Relaxed structures from a DFT study of these cases, among others:
- the reaction O(surface) + 2 HCl(g) → 2 Cl(surface) + H2O(g) on initially bare anatase TiO2(001), after replacing 0.8 O per nm² by 2 Cl each
- the reaction O(surface) + Cl2(g) → 2 Cl(surface) + 1/2 O2(g) on initially bare anatase TiO2(001), after replacing 0.8 O per nm² by 2 Cl each
- the reaction O(surface) + 2 HCl(g) → 2 Cl(surface) + H2O(g) on initially bare anatase TiO2(001), after replacing 1.6 O per nm² by 2 Cl each
- the reaction O(surface) + Cl2(g) → 2 Cl(surface) + 1/2 O2(g) on initially bare anatase TiO2(001), after replacing 1.6 O per nm² by 2 Cl each
- the removal of one surface atom as TiCl4(g) on initially bare anatase TiO2(001), after replacing 1.6 O per nm² by 2 Cl each
- the reaction O(surface) + 2 HCl(g) → 2 Cl(surface) + H2O(g) on initially bare anatase TiO2(001), after replacing 3.1 O per nm² by 2 Cl each
- the reaction O(surface) + Cl2(g) → 2 Cl(surface) + 1/2 O2(g) on initially bare anatase TiO2(001), after replacing 3.1 O per nm² by 2 Cl each
- the removal of one surface atom as TiCl4(g) on initially bare anatase TiO2(001), after replacing 3.1 O per nm² by 2 Cl each

They can include metastable forms and reference structures, such as a clean host or a free molecule. Learned potentials proposed many of the starting structures, and made any amorphous part.

The surface at one coverage (Cl2O71Ti36), relaxed in r2SCAN+rVV10 with the first 54 atoms held:
109
Lattice="11.3252 0 0 0 11.3252 0 0 0 28" pbc="T T F"
O 3.769 2.027 2
O 7.544 2.027 2
O 11.319 2.027 2
O 3.769 5.802 2
O 7.544 5.802 2
O 11.319 5.802 2
O 3.769 9.577 2
O 7.544 9.577 2
O 11.319 9.577 2
Ti 3.769 3.681 2.552
Ti 7.544 3.681 2.552
Ti 11.319 3.681 2.552
Ti 3.769 7.456 2.552
Ti 7.544 7.456 2.552
Ti 11.319 7.456 2.552
Ti 3.769 11.231 2.552
Ti 7.544 11.231 2.552
Ti 11.319 11.231 2.552
O 1.882 0.134 2.915
O 5.657 0.134 2.915
O 9.432 0.134 2.915
O 1.882 3.909 2.915
O 5.657 3.909 2.915
O 9.432 3.909 2.915
O 1.882 7.684 2.915
O 5.657 7.684 2.915
O 9.432 7.684 2.915
O 3.769 3.637 4.476
O 7.544 3.637 4.476
O 11.319 3.637 4.476
O 3.769 7.412 4.476
O 7.544 7.412 4.476
O 11.319 7.412 4.476
O 3.769 11.187 4.476
O 7.544 11.187 4.476
O 11.319 11.187 4.476
Ti 1.881 3.761 4.87
Ti 5.657 3.761 4.87
Ti 9.432 3.761 4.87
Ti 1.881 7.536 4.87
Ti 5.657 7.536 4.87
Ti 9.432 7.536 4.87
Ti 1.881 11.311 4.87
Ti 5.657 11.311 4.87
Ti 9.432 11.311 4.87
O 1.881 1.839 5.289
O 5.657 1.839 5.289
O 9.432 1.839 5.289
O 1.881 5.614 5.289
O 5.657 5.614 5.289
O 9.432 5.614 5.289
O 1.881 9.389 5.289
O 5.657 9.389 5.289
O 9.432 9.389 5.289
O 9.304 7.538 6.809
O 5.626 11.286 6.841
O 1.935 3.72 6.902
O 5.519 3.713 6.866
O 9.492 3.72 6.865
O 1.837 7.519 6.87
O 5.844 7.517 6.88
O 1.84 11.263 6.854
O 9.475 11.286 6.852
Ti 5.631 1.855 7.247
Ti 9.478 1.889 7.241
Ti 9.405 9.412 7.228
Ti 1.854 1.864 7.255
Ti 5.777 5.611 7.296
Ti 9.479 5.681 7.284
Ti 1.808 9.372 7.253
Ti 5.722 9.396 7.252
Ti 1.741 5.622 7.397
O 11.258 5.611 7.523
O 7.535 1.862 7.632
O 3.743 1.694 7.692
O 0.014 1.808 7.693
O 7.552 5.265 7.7
O 3.875 5.795 7.686
O 3.758 9.355 7.661
O 11.275 9.369 7.716
O 7.547 9.595 7.67
O 9.151 6.352 9.122
O 5.63 1.799 9.226
O 9.458 1.773 9.192
O 1.993 5.647 9.231
O 9.366 9.201 9.212
O 5.669 9.502 9.232
O 1.867 1.74 9.271
O 1.834 9.345 9.274
O 5.755 5.677 9.351
Ti 7.548 1.857 9.527
Ti 3.757 5.92 9.514
Ti 3.757 9.372 9.513
Ti 3.747 1.528 9.573
Ti 11.304 1.539 9.659
Ti 11.298 9.428 9.695
Ti 7.494 9.833 9.677
Ti 7.547 5.285 9.763
O 3.815 7.641 10.116
O 7.631 3.535 10.21
O 3.744 11.189 10.165
O 11.223 11.164 10.237
O 7.58 0.181 10.303
Ti 9.141 7.517 10.583
Cl 3.796 3.666 10.784
O 10.872 8.141 10.912
O 7.732 8.664 10.989
Cl 11.27 3.013 11.309
O 8.123 6.13 11.274

The surface at one coverage (Cl4O70Ti36), relaxed in r2SCAN+rVV10 with the first 54 atoms held:
110
Lattice="11.3252 0 0 0 11.3252 0 0 0 28" pbc="T T F"
O 3.769 2.027 2
O 7.544 2.027 2
O 11.319 2.027 2
O 3.769 5.802 2
O 7.544 5.802 2
O 11.319 5.802 2
O 3.769 9.577 2
O 7.544 9.577 2
O 11.319 9.577 2
Ti 3.769 3.681 2.552
Ti 7.544 3.681 2.552
Ti 11.319 3.681 2.552
Ti 3.769 7.456 2.552
Ti 7.544 7.456 2.552
Ti 11.319 7.456 2.552
Ti 3.769 11.231 2.552
Ti 7.544 11.231 2.552
Ti 11.319 11.231 2.552
O 1.882 0.134 2.915
O 5.657 0.134 2.915
O 9.432 0.134 2.915
O 1.882 3.909 2.915
O 5.657 3.909 2.915
O 9.432 3.909 2.915
O 1.882 7.684 2.915
O 5.657 7.684 2.915
O 9.432 7.684 2.915
O 3.769 3.637 4.476
O 7.544 3.637 4.476
O 11.319 3.637 4.476
O 3.769 7.412 4.476
O 7.544 7.412 4.476
O 11.319 7.412 4.476
O 3.769 11.187 4.476
O 7.544 11.187 4.476
O 11.319 11.187 4.476
Ti 1.881 3.761 4.87
Ti 5.657 3.761 4.87
Ti 9.432 3.761 4.87
Ti 1.881 7.536 4.87
Ti 5.657 7.536 4.87
Ti 9.432 7.536 4.87
Ti 1.881 11.311 4.87
Ti 5.657 11.311 4.87
Ti 9.432 11.311 4.87
O 1.881 1.839 5.289
O 5.657 1.839 5.289
O 9.432 1.839 5.289
O 1.881 5.614 5.289
O 5.657 5.614 5.289
O 9.432 5.614 5.289
O 1.881 9.389 5.289
O 5.657 9.389 5.289
O 9.432 9.389 5.289
O 9.458 11.304 6.809
O 1.909 3.727 6.888
O 5.578 3.719 6.864
O 9.431 3.724 6.865
O 1.83 7.514 6.869
O 5.808 7.507 6.87
O 9.326 7.524 6.873
O 1.853 11.271 6.852
O 5.672 11.273 6.853
Ti 5.64 1.843 7.25
Ti 9.479 1.875 7.248
Ti 9.422 9.441 7.247
Ti 1.859 1.861 7.256
Ti 5.696 5.615 7.284
Ti 9.451 5.671 7.259
Ti 1.847 9.368 7.251
Ti 5.741 9.383 7.267
Ti 1.703 5.616 7.385
O 7.544 1.81 7.642
O 11.206 5.619 7.575
O 3.812 5.809 7.64
O 3.757 1.704 7.672
O 0.01 1.824 7.693
O 3.8 9.348 7.658
O 11.308 9.354 7.658
O 7.564 9.463 7.701
O 7.559 5.409 7.777
O 9.451 9.889 9.114
O 9.455 1.721 9.206
O 1.892 1.817 9.247
O 5.633 1.825 9.213
O 1.953 5.583 9.214
O 1.874 9.443 9.227
O 5.623 5.52 9.256
O 5.712 9.44 9.268
Ti 7.559 1.778 9.533
Ti 3.698 5.902 9.503
Ti 3.8 9.38 9.51
Ti 3.761 1.553 9.57
O 9.104 6.101 9.627
Ti 11.31 9.625 9.593
Ti 0.007 1.637 9.681
Ti 7.413 5.191 9.739
Ti 7.602 9.791 9.693
O 3.774 7.62 10.083
O 3.778 11.209 10.14
O 7.617 3.488 10.182
O 7.479 0.139 10.346
O 0.082 11.313 10.33
O 10.879 8.207 10.593
Cl 3.774 3.653 10.828
O 8.108 8.589 10.92
Ti 9.38 7.263 11.036
Cl 11.25 3.203 11.233
Cl 7.062 6.045 11.837
Cl 10.116 6.483 12.977

The surface at one coverage (Cl8O68Ti36), relaxed in r2SCAN+rVV10 with the first 54 atoms held:
112
Lattice="11.3252 0 0 0 11.3252 0 0 0 28" pbc="T T F"
O 3.769 2.027 2
O 7.544 2.027 2
O 11.319 2.027 2
O 3.769 5.802 2
O 7.544 5.802 2
O 11.319 5.802 2
O 3.769 9.577 2
O 7.544 9.577 2
O 11.319 9.577 2
Ti 3.769 3.681 2.552
Ti 7.544 3.681 2.552
Ti 11.319 3.681 2.552
Ti 3.769 7.456 2.552
Ti 7.544 7.456 2.552
Ti 11.319 7.456 2.552
Ti 3.769 11.231 2.552
Ti 7.544 11.231 2.552
Ti 11.319 11.231 2.552
O 1.882 0.134 2.915
O 5.657 0.134 2.915
O 9.432 0.134 2.915
O 1.882 3.909 2.915
O 5.657 3.909 2.915
O 9.432 3.909 2.915
O 1.882 7.684 2.915
O 5.657 7.684 2.915
O 9.432 7.684 2.915
O 3.769 3.637 4.476
O 7.544 3.637 4.476
O 11.319 3.637 4.476
O 3.769 7.412 4.476
O 7.544 7.412 4.476
O 11.319 7.412 4.476
O 3.769 11.187 4.476
O 7.544 11.187 4.476
O 11.319 11.187 4.476
Ti 1.881 3.761 4.87
Ti 5.657 3.761 4.87
Ti 9.432 3.761 4.87
Ti 1.881 7.536 4.87
Ti 5.657 7.536 4.87
Ti 9.432 7.536 4.87
Ti 1.881 11.311 4.87
Ti 5.657 11.311 4.87
Ti 9.432 11.311 4.87
O 1.881 1.839 5.289
O 5.657 1.839 5.289
O 9.432 1.839 5.289
O 1.881 5.614 5.289
O 5.657 5.614 5.289
O 9.432 5.614 5.289
O 1.881 9.389 5.289
O 5.657 9.389 5.289
O 9.432 9.389 5.289
O 1.859 3.723 6.84
O 5.652 3.732 6.844
O 9.385 7.521 6.837
O 1.876 11.29 6.849
O 9.434 3.742 6.886
O 1.941 7.513 6.867
O 5.638 7.501 6.877
O 5.646 11.29 6.86
O 9.447 11.276 6.866
Ti 5.597 1.852 7.249
Ti 1.843 5.612 7.227
Ti 9.426 9.394 7.249
Ti 1.861 1.849 7.267
Ti 9.475 1.877 7.255
Ti 5.517 5.599 7.269
Ti 9.586 5.659 7.298
Ti 1.966 9.4 7.261
Ti 5.611 9.391 7.278
O 0.025 5.673 7.448
O 7.542 1.788 7.629
O 3.747 1.878 7.647
O 3.79 9.465 7.631
O 11.313 1.82 7.69
O 3.72 5.558 7.737
O 7.527 5.593 7.683
O 0.003 9.411 7.663
O 7.541 9.466 7.732
O 1.851 1.792 9.244
O 9.423 1.861 9.227
O 5.659 1.969 9.208
O 9.439 9.073 9.217
O 1.907 9.473 9.247
O 5.641 5.469 9.259
O 9.436 5.999 9.309
O 5.657 9.336 9.304
Ti 7.527 1.65 9.485
Ti 7.502 5.74 9.483
Ti 3.754 1.635 9.626
O 3.7 7.54 9.622
Ti 0.06 9.504 9.569
Ti 11.303 1.585 9.688
Cl 1.686 5.138 9.739
Ti 7.477 9.447 9.66
Ti 3.761 9.413 9.833
Ti 3.897 5.876 9.879
O 3.871 11.281 9.911
O 7.521 7.454 10.05
O 7.504 11.285 9.981
O 11.198 11.208 10.182
Ti 9.563 7.41 10.613
O 11.244 8.034 10.642
Cl 7.634 3.694 10.818
Cl 3.762 2.738 11.544
Cl 11.24 2.826 11.503
Cl 8.507 9.279 11.896
Cl 4.347 5.891 12.044
Cl 3.695 9.272 12.036
Cl 9.429 6.113 12.392

The surface at one coverage (Cl8O68Ti36), relaxed in r2SCAN+rVV10 with the first 54 atoms held:
112
Lattice="11.3252 0 0 0 11.3252 0 0 0 28" pbc="T T F"
O 3.769 2.027 2
O 7.544 2.027 2
O 11.319 2.027 2
O 3.769 5.802 2
O 7.544 5.802 2
O 11.319 5.802 2
O 3.769 9.577 2
O 7.544 9.577 2
O 11.319 9.577 2
Ti 3.769 3.681 2.552
Ti 7.544 3.681 2.552
Ti 11.319 3.681 2.552
Ti 3.769 7.456 2.552
Ti 7.544 7.456 2.552
Ti 11.319 7.456 2.552
Ti 3.769 11.231 2.552
Ti 7.544 11.231 2.552
Ti 11.319 11.231 2.552
O 1.882 0.134 2.915
O 5.657 0.134 2.915
O 9.432 0.134 2.915
O 1.882 3.909 2.915
O 5.657 3.909 2.915
O 9.432 3.909 2.915
O 1.882 7.684 2.915
O 5.657 7.684 2.915
O 9.432 7.684 2.915
O 3.769 3.637 4.476
O 7.544 3.637 4.476
O 11.319 3.637 4.476
O 3.769 7.412 4.476
O 7.544 7.412 4.476
O 11.319 7.412 4.476
O 3.769 11.187 4.476
O 7.544 11.187 4.476
O 11.319 11.187 4.476
Ti 1.881 3.761 4.87
Ti 5.657 3.761 4.87
Ti 9.432 3.761 4.87
Ti 1.881 7.536 4.87
Ti 5.657 7.536 4.87
Ti 9.432 7.536 4.87
Ti 1.881 11.311 4.87
Ti 5.657 11.311 4.87
Ti 9.432 11.311 4.87
O 1.881 1.839 5.289
O 5.657 1.839 5.289
O 9.432 1.839 5.289
O 1.881 5.614 5.289
O 5.657 5.614 5.289
O 9.432 5.614 5.289
O 1.881 9.389 5.289
O 5.657 9.389 5.289
O 9.432 9.389 5.289
O 9.385 3.746 6.837
O 1.876 7.515 6.849
O 1.859 11.273 6.84
O 5.652 11.283 6.844
O 1.941 3.738 6.868
O 5.639 3.726 6.877
O 5.646 7.515 6.86
O 9.447 7.501 6.866
O 9.435 11.292 6.886
Ti 1.843 1.838 7.227
Ti 9.426 5.619 7.249
Ti 5.596 9.402 7.249
Ti 5.518 1.824 7.268
Ti 9.586 1.884 7.298
Ti 1.968 5.626 7.261
Ti 5.613 5.616 7.278
Ti 1.861 9.4 7.268
Ti 9.475 9.427 7.255
O 0.025 1.898 7.449
O 3.791 5.69 7.63
O 7.541 9.338 7.629
O 3.746 9.43 7.648
O 3.72 1.784 7.736
O 7.528 1.818 7.682
O 0.003 5.636 7.664
O 7.542 5.69 7.733
O 11.313 9.37 7.69
O 9.439 5.297 9.217
O 1.907 5.698 9.247
O 1.851 9.342 9.245
O 9.423 9.41 9.226
O 5.658 9.519 9.209
O 5.642 1.694 9.258
O 9.436 2.223 9.309
O 5.657 5.56 9.303
Ti 7.504 1.964 9.482
Ti 7.526 9.2 9.485
O 3.698 3.765 9.621
Ti 0.06 5.728 9.569
Ti 3.754 9.185 9.628
Cl 1.689 1.358 9.74
Ti 7.476 5.672 9.66
Ti 11.302 9.134 9.688
Ti 3.762 5.638 9.833
Ti 3.899 2.102 9.877
O 3.871 7.505 9.909
O 7.521 3.678 10.049
O 7.504 7.509 9.981
O 11.198 7.432 10.182
Ti 9.563 3.635 10.613
O 11.245 4.257 10.642
Cl 7.634 11.244 10.818
Cl 3.763 10.281 11.55
Cl 11.233 10.374 11.504
Cl 8.504 5.502 11.897
Cl 4.355 2.116 12.041
Cl 3.702 5.497 12.036
Cl 9.43 2.337 12.392

The surface at one coverage (Cl8O68Ti36), relaxed in r2SCAN+rVV10 with the first 54 atoms held:
112
Lattice="11.3252 0 0 0 11.3252 0 0 0 28" pbc="T T F"
O 3.769 2.027 2
O 7.544 2.027 2
O 11.319 2.027 2
O 3.769 5.802 2
O 7.544 5.802 2
O 11.319 5.802 2
O 3.769 9.577 2
O 7.544 9.577 2
O 11.319 9.577 2
Ti 3.769 3.681 2.552
Ti 7.544 3.681 2.552
Ti 11.319 3.681 2.552
Ti 3.769 7.456 2.552
Ti 7.544 7.456 2.552
Ti 11.319 7.456 2.552
Ti 3.769 11.231 2.552
Ti 7.544 11.231 2.552
Ti 11.319 11.231 2.552
O 1.882 0.134 2.915
O 5.657 0.134 2.915
O 9.432 0.134 2.915
O 1.882 3.909 2.915
O 5.657 3.909 2.915
O 9.432 3.909 2.915
O 1.882 7.684 2.915
O 5.657 7.684 2.915
O 9.432 7.684 2.915
O 3.769 3.637 4.476
O 7.544 3.637 4.476
O 11.319 3.637 4.476
O 3.769 7.412 4.476
O 7.544 7.412 4.476
O 11.319 7.412 4.476
O 3.769 11.187 4.476
O 7.544 11.187 4.476
O 11.319 11.187 4.476
Ti 1.881 3.761 4.87
Ti 5.657 3.761 4.87
Ti 9.432 3.761 4.87
Ti 1.881 7.536 4.87
Ti 5.657 7.536 4.87
Ti 9.432 7.536 4.87
Ti 1.881 11.311 4.87
Ti 5.657 11.311 4.87
Ti 9.432 11.311 4.87
O 1.881 1.839 5.289
O 5.657 1.839 5.289
O 9.432 1.839 5.289
O 1.881 5.614 5.289
O 5.657 5.614 5.289
O 9.432 5.614 5.289
O 1.881 9.389 5.289
O 5.657 9.389 5.289
O 9.432 9.389 5.289
O 5.665 7.508 6.841
O 5.636 11.258 6.829
O 5.747 3.744 6.89
O 9.371 3.746 6.872
O 1.826 3.757 6.858
O 1.873 7.502 6.87
O 9.486 7.512 6.855
O 1.885 11.279 6.852
O 9.405 11.287 6.872
Ti 5.506 1.829 7.247
Ti 1.888 1.852 7.234
Ti 5.632 9.394 7.244
Ti 9.483 9.414 7.249
Ti 9.555 1.862 7.294
O 3.714 1.96 7.349
Ti 1.885 5.606 7.282
Ti 5.74 5.614 7.271
Ti 9.457 5.616 7.28
Ti 1.882 9.414 7.254
O 11.289 1.844 7.532
O 7.557 9.378 7.647
O 0.014 5.617 7.735
O 3.803 5.63 7.704
O 7.596 5.719 7.713
O 0.017 9.406 7.679
O 3.761 9.358 7.665
O 7.459 1.743 7.909
O 5.34 1.301 9.174
O 5.722 5.8 9.224
O 5.648 9.337 9.202
O 9.471 9.411 9.216
O 1.891 9.496 9.244
O 1.922 5.553 9.28
O 9.464 5.707 9.287
Ti 7.557 9.384 9.527
Ti 3.828 5.684 9.599
Ti 3.767 9.18 9.611
Ti 7.207 1.411 9.712
Ti 0.03 5.826 9.698
Ti 7.603 6.021 9.706
Ti 0.022 9.256 9.661
Cl 2.019 1.632 9.761
Cl 9.445 2.218 9.849
O 4.093 3.795 9.954
O 3.679 7.496 10.063
O 0.081 7.545 10.179
O 7.605 7.702 10.277
O 7.494 11.066 10.263
Ti 4.257 2.151 10.443
O 6.319 2.482 11.045
O 7.445 4.933 11.174
Cl 3.956 10.666 11.348
Cl 11.26 10.578 11.422
Cl 0.046 4.567 11.51
Ti 6.242 4.005 12.074
Cl 4.632 5.691 12.177
Cl 4.007 2.471 12.709
Cl 7.14 3.68 14.029

The surface at one coverage (Cl14O65Ti36), relaxed in r2SCAN+rVV10 with the first 54 atoms held:
115
Lattice="11.3252 0 0 0 11.3252 0 0 0 28" pbc="T T F"
O 3.769 2.027 2
O 7.544 2.027 2
O 11.319 2.027 2
O 3.769 5.802 2
O 7.544 5.802 2
O 11.319 5.802 2
O 3.769 9.577 2
O 7.544 9.577 2
O 11.319 9.577 2
Ti 3.769 3.681 2.552
Ti 7.544 3.681 2.552
Ti 11.319 3.681 2.552
Ti 3.769 7.456 2.552
Ti 7.544 7.456 2.552
Ti 11.319 7.456 2.552
Ti 3.769 11.231 2.552
Ti 7.544 11.231 2.552
Ti 11.319 11.231 2.552
O 1.882 0.134 2.915
O 5.657 0.134 2.915
O 9.432 0.134 2.915
O 1.882 3.909 2.915
O 5.657 3.909 2.915
O 9.432 3.909 2.915
O 1.882 7.684 2.915
O 5.657 7.684 2.915
O 9.432 7.684 2.915
O 3.769 3.637 4.476
O 7.544 3.637 4.476
O 11.319 3.637 4.476
O 3.769 7.412 4.476
O 7.544 7.412 4.476
O 11.319 7.412 4.476
O 3.769 11.187 4.476
O 7.544 11.187 4.476
O 11.319 11.187 4.476
Ti 1.881 3.761 4.87
Ti 5.657 3.761 4.87
Ti 9.432 3.761 4.87
Ti 1.881 7.536 4.87
Ti 5.657 7.536 4.87
Ti 9.432 7.536 4.87
Ti 1.881 11.311 4.87
Ti 5.657 11.311 4.87
Ti 9.432 11.311 4.87
O 1.881 1.839 5.289
O 5.657 1.839 5.289
O 9.432 1.839 5.289
O 1.881 5.614 5.289
O 5.657 5.614 5.289
O 9.432 5.614 5.289
O 1.881 9.389 5.289
O 5.657 9.389 5.289
O 9.432 9.389 5.289
O 5.638 3.726 6.834
O 1.96 7.518 6.846
O 5.66 11.283 6.849
O 1.921 3.725 6.853
O 9.312 3.754 6.894
O 5.593 7.522 6.866
O 9.351 7.504 6.862
O 1.861 11.277 6.875
O 9.416 11.277 6.862
Ti 1.908 5.629 7.227
Ti 5.366 5.621 7.229
Ti 1.866 1.868 7.27
Ti 5.664 1.865 7.27
Ti 9.404 1.873 7.274
O 0.062 5.565 7.269
Ti 9.684 5.621 7.316
Ti 1.881 9.384 7.263
Ti 5.657 9.408 7.274
Ti 9.414 9.377 7.261
O 3.768 1.85 7.686
O 7.531 1.837 7.703
O 11.302 1.89 7.681
O 3.705 5.549 7.706
O 0.003 9.39 7.687
O 7.529 9.388 7.708
O 3.756 9.499 7.754
Cl 6.693 5.488 8.988
O 1.865 1.849 9.226
O 5.659 1.753 9.243
O 9.425 1.764 9.236
O 1.892 9.086 9.265
O 9.435 9.381 9.257
O 5.655 9.529 9.268
Cl 9.612 5.891 9.539
Ti 11.314 1.648 9.643
Ti 3.765 1.687 9.619
Ti 11.278 9.536 9.649
Ti 7.541 1.626 9.683
Cl 1.505 5.808 9.716
Ti 3.792 9.549 9.686
Ti 7.541 9.559 9.686
O 3.687 11.292 10.149
O 0.072 11.246 10.159
Cl 4.198 7.289 10.344
O 7.595 11.256 10.259
O 0.194 8.378 11.046
O 7.525 8.367 11.049
Ti 1.841 7.686 11.118
Cl 3.813 3.271 11.15
Cl 11.251 3.075 11.31
Cl 7.554 2.994 11.395
O 2.853 9.274 11.646
Ti 7.858 7.947 12.748
Cl 5.355 11.035 12.844
Cl 9.198 6.238 12.911
Cl 1.888 0.752 13.011
Cl 1.853 6.552 12.975
Ti 3.261 10.389 13.004
Cl 8.824 9.697 13.64
Cl 5.961 7.465 13.725
Cl 2.982 9.348 14.887

The surface at one coverage (Cl18O63Ti36), relaxed in r2SCAN+rVV10 with the first 54 atoms held:
117
Lattice="11.3252 0 0 0 11.3252 0 0 0 28" pbc="T T F"
O 3.769 2.027 2
O 7.544 2.027 2
O 11.319 2.027 2
O 3.769 5.802 2
O 7.544 5.802 2
O 11.319 5.802 2
O 3.769 9.577 2
O 7.544 9.577 2
O 11.319 9.577 2
Ti 3.769 3.681 2.552
Ti 7.544 3.681 2.552
Ti 11.319 3.681 2.552
Ti 3.769 7.456 2.552
Ti 7.544 7.456 2.552
Ti 11.319 7.456 2.552
Ti 3.769 11.231 2.552
Ti 7.544 11.231 2.552
Ti 11.319 11.231 2.552
O 1.882 0.134 2.915
O 5.657 0.134 2.915
O 9.432 0.134 2.915
O 1.882 3.909 2.915
O 5.657 3.909 2.915
O 9.432 3.909 2.915
O 1.882 7.684 2.915
O 5.657 7.684 2.915
O 9.432 7.684 2.915
O 3.769 3.637 4.476
O 7.544 3.637 4.476
O 11.319 3.637 4.476
O 3.769 7.412 4.476
O 7.544 7.412 4.476
O 11.319 7.412 4.476
O 3.769 11.187 4.476
O 7.544 11.187 4.476
O 11.319 11.187 4.476
Ti 1.881 3.761 4.87
Ti 5.657 3.761 4.87
Ti 9.432 3.761 4.87
Ti 1.881 7.536 4.87
Ti 5.657 7.536 4.87
Ti 9.432 7.536 4.87
Ti 1.881 11.311 4.87
Ti 5.657 11.311 4.87
Ti 9.432 11.311 4.87
O 1.881 1.839 5.289
O 5.657 1.839 5.289
O 9.432 1.839 5.289
O 1.881 5.614 5.289
O 5.657 5.614 5.289
O 9.432 5.614 5.289
O 1.881 9.389 5.289
O 5.657 9.389 5.289
O 9.432 9.389 5.289
O 5.603 3.74 6.836
O 9.379 7.511 6.839
O 1.834 11.287 6.837
O 1.853 3.744 6.856
O 9.5 3.716 6.886
O 1.953 7.489 6.886
O 5.626 7.519 6.855
O 5.72 11.269 6.883
O 9.404 11.298 6.853
Ti 1.943 1.839 7.23
Ti 5.537 1.856 7.226
Ti 5.706 5.614 7.235
Ti 9.305 5.631 7.234
Ti 1.76 9.404 7.225
Ti 9.494 9.389 7.222
O 3.755 1.776 7.327
Ti 9.444 1.838 7.301
Ti 1.901 5.611 7.308
O 7.527 5.553 7.339
O 11.31 9.328 7.307
Ti 5.678 9.388 7.292
O 0.034 1.829 7.844
O 7.517 1.903 7.817
O 11.301 5.674 7.827
O 7.579 9.412 7.812
O 3.748 9.46 7.812
O 3.809 5.624 7.851
O 9.429 1.615 9.265
O 1.893 5.348 9.275
O 5.674 9.149 9.258
Cl 5.329 2.283 9.64
Ti 7.614 1.703 9.728
Cl 2.221 1.912 9.704
Ti 0.07 5.428 9.728
Cl 5.98 5.678 9.719
Cl 9.11 6.035 9.661
Ti 3.851 9.24 9.7
Cl 9.772 9.476 9.65
Cl 1.546 9.784 9.655
Ti 11.196 1.986 9.807
Ti 3.639 5.8 9.839
Ti 7.432 9.6 9.778
O 7.333 0.004 10.212
O 11.08 3.728 10.181
O 3.533 7.54 10.175
O 11.159 0.94 11.297
O 7.436 8.62 11.296
Cl 4.215 10.681 11.342
O 3.579 4.896 11.424
Cl 7.963 3.057 11.45
Cl 0.436 6.762 11.465
Cl 10.375 9.579 12.92
Ti 11.169 0.292 12.965
Cl 1.161 3.451 13.005
Ti 3.269 4.05 12.964
Cl 5.011 7.625 13.047
Ti 7.076 8.312 13.011
Cl 4.592 2.326 13.1
Cl 8.362 6.705 13.748
Cl 1.849 0.075 13.789
Cl 7.129 10.165 14.168
Cl 9.861 1.461 14.259
Cl 3.547 5.255 14.755
